Simulation summary

Calculations on C-for-Si substitution at the (113) twin interface in TiSi₂ with the C54 structure (solute coverage of one atom per 0.72 nm², a < b < c setting) with RPBE (remark: not checked against measurements; the solute relaxes over 1 Å off that site) yield a segregation energy from its most stable form, off the lattice sites beside an empty Si site, in bulk TiSi2 (negative if bound) (most stable site) of -1.64 eV. With r2SCAN, we obtain for substitutional C_Si at the coincidence-site interface of C54-structure TiSi₂(001) with TiN(111) terminated by Ti (one solute atom in 1.38 nm², cells matched 7:19 at the surfaces, in-plane twist 4.2°, TiN strains -3.1% and -3.6%, abc setting ordered shortest to longest) (remark: not checked against measurements; an idealized interface, with no sites tried inside the TiN; may not be fully relaxed; the host has moments that may be an artifact; the interface was relaxed in a higher electronic state; the solute relaxes over 1 Å off that site) a segregation energy from its most stable form, off the lattice sites beside an empty Si site, in bulk TiSi2 (negative if bound) (most stable site) of -2.31 eV.